Simulation summary

Formula & System & Theory & Remark & Quadrupole coupling C_Q of ¹⁷O [MHz] \\
\hline
amorphous InGaZnO4 of low density (5.53 g/cm³) & O atom (bonded to 1 In, 1 Ga and 2 Zn at 1.86 to 2.31 Å), defect-free, quenched sample 2 & LAK on r2SCAN geometries & such values missed their lab check; a learned potential made the glass & 3.41 \\